When LaAg₂Sn₂ (I4/mmm) is calculated with PET-OMat-S (machine-learned potential), the average volume per atom is 25.1 Å^3/atom.